First-principles data

Calculations on LiMg2SbP (space group Cm) with r2SCAN yield a minimum ħω_p over polarizations of 0.13 eV, a ratio of the second-largest to the largest principal plasma energy of 0.47, a solar absorptance αs (flat surface) of 63 %, a plasmonic quality factor −ε1/ε2 at 1064 nm of 1.08, a R at 1064 nm of 39 % and a reflectivity difference ΔR between polarisations at λ = 1064 nm of 82 points.
With r2SCAN, we obtain for LiTi6C5O2 (space group R-3m) (spin-orbit: if heavy) a ρph(300 K) along the best-conducting direction (r2SCAN, SOC-corrected where applicable) of 21.87 uOhm cm, a resistivity anisotropy ρ_max/ρ_min (r2SCAN, with any spin-orbit correction) of 51.15, a phonon-limited resistivity at 77 K from the Ziman formula (r2SCAN, including any spin-orbit correction) of 1.37 uOhm cm, a phonon-limited TCR at 300 K of 0.535 % per K, an electron Drude lifetime τD at T = 300 K from r2SCAN, with spin–orbit correction if any of 17.1 fs and a ħω_p (r2SCAN, incl. any SOC correction) of 2.97 eV.
With r2SCAN, we obtain for Bi2SnS4 (bismuth tin sulfide) (space group Pnma) a volume of 27.0 A^3/atom.
Calculations on a (210)-oriented surface of Sc3CdN (scandium cadmium nitride) (space group Pm-3m) with r2SCAN yield a surface energy of 1.86 J/m2.
With derived from displacements and Berry phases for the dielectric response (r2SCAN+U), we obtain for NbWO5 (niobium tungsten oxide) (space group P4/n) an ω_min of the polar optical modes of 201 cm⁻¹.
With r2SCAN, we obtain for BaSr3In6Ga2Ge15 (space group R3) a formation energy per atom of -0.28 eV atom⁻¹.
With Boltzmann equation in r2SCAN+rVV10, with In's mass set to 300, we obtain for Au3InO6 (gold indium oxide) (space group R-3m) (temperature: 300, mass of: In, mass: 300.0) a wave-like tunneling fraction of the lattice thermal conductivity at 300 K from the Boltzmann transport equation in r2SCAN with the mass of one element altered of 0.87 %, a four-phonon scattering fraction for heat-carrying modes at 300 K from the Boltzmann transport equation with r2SCAN and an altered atomic mass for one element of 5.2 %, a phonon MFP at 50% κL accumulation at 300 K from the r2SCAN BTE with the atomic mass of one element modified of 77.9 nm, a κph,a (300 K, r2SCAN BTE, modified mass for one atomic species) of 26.33 W/(m·K), a κl,b (300 K, BTE, r2SCAN, mass substitution on one element) of 26.33 W/(m·K) and a c-axis lattice thermal conductivity at 300 K from the Boltzmann transport equation in r2SCAN with the atomic mass of one element altered of 1.56 W/(m·K).
Calculations on LiRhCuSb (lithium rhodium copper antimonide) (space group P4/nmm) with PBEsol yield a shear elastic modulus of 36 GPa and a Young modulus of 98 GPa.
With r2SCAN+rVV10, we obtain for Cs3NaAg2Si3Te9 (space group P2_13) a formation energy per atom of -0.52 eV atom⁻¹.
Calculations on SnAs2 (space group Pnma) (temperature: 300) with HSE06 (remark: k-mesh untested) yield a phonon thermal conductivity in the direction of highest conductivity at 300 K from HSE06 Boltzmann transport calculations of 16.62 W/(m·K), a Tr(κL)/3 of the isotope-pure crystal at 300 K from the phonon Boltzmann equation with HSE06 of 7.70 W/(m·K), a κph(300 K) along a from HSE06 Boltzmann transport calculations of 3.44 W/(m·K), a phononic thermal conductivity κph parallel to the crystallographic b axis at 300 K from the BTE at the HSE06 level of 16.62 W/(m·K) and a lattice thermal conductivity along the c axis at 300 K (BTE, HSE06) of 2.26 W/(m·K).
With TASK, we obtain for K5Na2Mg7H8F13 (space group P-4m2) a calculated TASK band gap indirectness (E_dir − Eg) of 0.70 eV.
With r2SCAN+rVV10, we obtain for K2CuHgSiAs3 (space group Pm) a volume of 29.1 A^3/atom.
Calculations on Ni2MnO4 (nickel manganese oxide) (space group Cmmm) with r2SCAN+U yield a calculated energy band gap of 2.06 eV.
Calculations on TbInF4 (terbium indium fluoride) (space group P3m1) with HSE06 (remark: 4f levels left out) yield a calculated energy band gap of 3.50 eV.
With PBEsol, we obtain for Zr4MoSi3 (zirconium molybdenum silicide) (space group I4/mcm) a bulk elastic modulus of 156 GPa.
Calculations on Te4S (space group P3_221) with r2SCAN+rVV10 yield a total magnetic moment per atom of 0.00 μB/atom.